Computed values

Ru₄Pd₄Ni (#139) (+3% uniaxial strain along [001], other dimensions held) was studied in DFT-PBEsol, where its reflectance (589 nm) equals 76.63 %, its refractive index at 589 nm equals 2.618, its imaginary part of the refractive index at 589 nm equals 5.633, its refractive index at 193 nm equals 0.730 and its imaginary part of the refractive index at 193 nm equals 2.024.
InGeP (P63mc) (-1.5% biaxial strain in the (11-20) plane) was studied in DFT-PBEsol, where its reflectance (589 nm) equals 68.86 %, its refractive index at 589 nm equals 3.108, its imaginary part of the refractive index at 589 nm equals 4.800, its refractive index at 193 nm equals 0.539 and its imaginary part of the refractive index at 193 nm equals 2.337.
Within DFT-r2SCAN, CoB (#62) is found to have a reflectance (589 nm) of 60.63 %, a refractive index at 589 nm of 3.185 and a refractive index at 193 nm of 2.112.
1T-SiTe2 (P-3m1) was studied in r²SCAN+D3(BJ), where its reflectance (589 nm) equals 39.58 %, its refractive index at 589 nm equals 3.490, its imaginary part of the refractive index at 589 nm equals 1.717, its refractive index at 193 nm equals 1.362 and its imaginary part of the refractive index at 193 nm equals 2.224.
InSc₂AlO₅ (#156) was studied in AK13, where its reflectance (589 nm) equals 13.49 %, its refractive index at 589 nm equals 1.207, its imaginary part of the refractive index at 589 nm equals 0.843, its refractive index at 193 nm equals 2.429 and its imaginary part of the refractive index at 193 nm equals 1.067.
AgCu₂GaS₄ (#31) (-3% uniaxial strain along [001]) was studied in DFT-PBEsol, where its reflectance (589 nm) equals 4.776 %, its refractive index at 589 nm equals 1.440, its imaginary part of the refractive index at 589 nm equals 0.308, its refractive index at 193 nm equals 2.235 and its imaginary part of the refractive index at 193 nm equals 1.555.
Within DFT-r2SCAN, V₃Ta₅ (#123) (remark: doubtful: two programs disagree under PBEsol) is found to have a reflectance (589 nm) of 44.81 %, a refractive index at 589 nm of 2.880, an imaginary part of the refractive index at 589 nm of 2.412 and an imaginary part of the refractive index at 193 nm of 2.835.
In experiments on unstrained As2S3 (amorphous), the refractive index is 2.521 (at 800 nm). Within r²SCAN+D3(BJ), As₂S₃ (#11) (on the lattice of Sb2S3) is found to have a reflectance (589 nm) of 54.79 %, a refractive index at 589 nm of 3.412, an imaginary part of the refractive index at 589 nm of 3.275, a refractive index at 193 nm of 1.185 and an imaginary part of the refractive index at 193 nm of 1.665.
Within DFT-PBEsol, ZrTi₂C (#65) is found to have a reflectance (589 nm) of 54.90 %, a refractive index at 589 nm of 2.752, an imaginary part of the refractive index at 589 nm of 3.214, a refractive index at 193 nm of 1.407 and an imaginary part of the refractive index at 193 nm of 2.115.
TiP-type HfAs (P63/mmc) (+2% biaxial strain in the (0001) plane) was studied in DFT-r2SCAN, where its reflectance (589 nm) equals 49.44 %, its refractive index at 589 nm equals 2.630, its imaginary part of the refractive index at 589 nm equals 2.762, its refractive index at 193 nm equals 1.848 and its imaginary part of the refractive index at 193 nm equals 2.344.
PtNO₂F₆ (#65) (at 4 GPa) was studied in rev-vdW-DF2, where its reflectance (589 nm) equals 16.45 %, its refractive index at 589 nm equals 2.141, its imaginary part of the refractive index at 589 nm equals 0.620, its refractive index at 193 nm equals 2.550 and its imaginary part of the refractive index at 193 nm equals 0.899.
Within DFT (LDA), ZrTi₂Mo (#123) is found to have a reflectance (589 nm) of 60.24 %, a refractive index at 589 nm of 3.403, an imaginary part of the refractive index at 589 nm of 3.853, a refractive index at 193 nm of 0.882 and an imaginary part of the refractive index at 193 nm of 2.238.
Within DFT-HSE06, Ca₃Ga₂O₆ (#139) (-2% uniaxial strain along [100]) is found to have a reflectance (589 nm) of 9.293 %, a refractive index at 589 nm of 1.877, an imaginary part of the refractive index at 589 nm of 0.000, a refractive index at 193 nm of 2.181 and an imaginary part of the refractive index at 193 nm of 0.231.
When unstrained MgSe (rock salt, Fm-3m) is measured, the refractive index is 2.44 (at 589 nm). B3 MgSe (+1.5% biaxial strain in the (001) plane) was studied in HSE06+BSE, where its reflectance (589 nm) equals 17.73 % and its refractive index at 589 nm equals 2.454.
Within TASK, PtGe (#194) (on the lattice of NiGe) is found to have a reflectance (589 nm) of 62.31 %, a refractive index at 589 nm of 1.796, an imaginary part of the refractive index at 589 nm of 3.353, a refractive index at 193 nm of 2.320 and an imaginary part of the refractive index at 193 nm of 1.487.
AuGeSb (F-43m) was studied in DFT-r2SCAN, where its reflectance (589 nm) equals 65.36 %, its refractive index at 589 nm equals 3.006, its imaginary part of the refractive index at 589 nm equals 4.320 and its imaginary part of the refractive index at 193 nm equals 2.232.
TlAlPAs (#109) was studied in MS-PBEl, where its reflectance (589 nm) equals 56.98 %, its refractive index at 589 nm equals 3.068, its imaginary part of the refractive index at 589 nm equals 3.461, its refractive index at 193 nm equals 1.248 and its imaginary part of the refractive index at 193 nm equals 2.464.
Within TM, MgCu₃ (#59) is found to have a reflectance (589 nm) of 80.95 %, an imaginary part of the refractive index at 589 nm of 3.946, a refractive index at 193 nm of 0.904 and an imaginary part of the refractive index at 193 nm of 1.513.
Within DFT-r2SCAN, MgCd₃Se₃Te (#25) is found to have a reflectance (589 nm) of 31.51 %, a refractive index at 589 nm of 3.549, an imaginary part of the refractive index at 589 nm of 0.188, a refractive index at 193 nm of 1.471 and an imaginary part of the refractive index at 193 nm of 2.003.
Pt₃Pd₂Cu (#164) (at 6 GPa) was studied in DFT-r2SCAN, where its reflectance (589 nm) equals 73.33 %, its refractive index at 589 nm equals 1.974, its imaginary part of the refractive index at 589 nm equals 4.556, its refractive index at 193 nm equals 1.277 and its imaginary part of the refractive index at 193 nm equals 1.481.
In experiments on unstrained MgSiO3 (clinoenstatite), the refractive index is 1.66 (at 589 nm, single value). Within SCAN, MgSiO₃ post-perovskite (-3% biaxial strain in the (001) plane) is found to have a reflectance (589 nm) of 7.462 %, a refractive index at 589 nm of 1.752, an imaginary part of the refractive index at 589 nm of 0.000, a refractive index at 193 nm of 1.916 and an imaginary part of the refractive index at 193 nm of 0.000.
Within DFT-PBEsol, WSn₄C₅ (#156) is found to have a reflectance (589 nm) of 33.04 %, a refractive index at 589 nm of 3.353, an imaginary part of the refractive index at 589 nm of 1.040, a refractive index at 193 nm of 2.139 and an imaginary part of the refractive index at 193 nm of 2.339.
Within DFT (LDA), Ni₂MoS₂Se₄ (#156) is found to have a reflectance (589 nm) of 40.76 %, a refractive index at 589 nm of 2.739, an imaginary part of the refractive index at 589 nm of 2.124, a refractive index at 193 nm of 1.587 and an imaginary part of the refractive index at 193 nm of 1.788.
Within DFT-PBEsol, In4Al2Sb3As3 (P-4m2) (+2.4% biaxial strain in the (001) plane) is found to have a reflectance (589 nm) of 39.58 %, a refractive index at 193 nm of 0.805 and an imaginary part of the refractive index at 193 nm of 2.178.
Within DFT-r2SCAN, Pb2Ge2SSe3 (I4/mmm) (at 4 GPa) is found to have a reflectance (589 nm) of 58.22 %, a refractive index at 589 nm of 5.408, an imaginary part of the refractive index at 589 nm of 3.273, a refractive index at 193 nm of 0.821 and an imaginary part of the refractive index at 193 nm of 1.599.
Within DFT-PBEsol, YFeGa (#129) (+2% biaxial strain in the (110) plane, other dimensions held) is found to have a reflectance (589 nm) of 48.38 %, a refractive index at 589 nm of 2.627, an imaginary part of the refractive index at 589 nm of 2.683, a refractive index at 193 nm of 1.577 and an imaginary part of the refractive index at 193 nm of 1.910.
Bi₂LaAlO₆ (#146) was studied in HSE06+BSE, where its reflectance (589 nm) equals 19.16 % and its refractive index at 589 nm equals 2.557.
Within DFT-PBEsol, Fe₅Al₃ (#65) (+0.75% uniaxial strain along [001]) is found to have a reflectance (589 nm) of 57.90 %, a refractive index at 589 nm of 3.271, an imaginary part of the refractive index at 589 nm of 3.583, a refractive index at 193 nm of 1.840 and an imaginary part of the refractive index at 193 nm of 1.978.
Within DFT-r2SCAN, LiCoN (#31) (+4.5% biaxial strain in the (010) plane, other dimensions held) is found to have a reflectance (589 nm) of 58.89 %, a refractive index at 589 nm of 2.889, an imaginary part of the refractive index at 589 nm of 3.603, a refractive index at 193 nm of 1.497 and an imaginary part of the refractive index at 193 nm of 1.643.
Sr₂MnNbO₆ (#87) was studied in DFT-PBEsol, where its reflectance (589 nm) equals 17.86 %, its refractive index at 589 nm equals 2.459, its imaginary part of the refractive index at 589 nm equals 0.095, its refractive index at 193 nm equals 1.657 and its imaginary part of the refractive index at 193 nm equals 0.781.
Within DFT-r2SCAN, Y₄P₃Bi (#221) is found to have a reflectance (589 nm) of 36.31 %, a refractive index at 589 nm of 3.285, an imaginary part of the refractive index at 589 nm of 1.506, a refractive index at 193 nm of 1.681 and an imaginary part of the refractive index at 193 nm of 2.052.
Within DFT-PBEsol, Zn₂CuGaSe₄ (#25) is found to have a reflectance (589 nm) of 31.81 %, a refractive index at 589 nm of 3.221, an imaginary part of the refractive index at 589 nm of 1.038, a refractive index at 193 nm of 1.814 and an imaginary part of the refractive index at 193 nm of 2.346.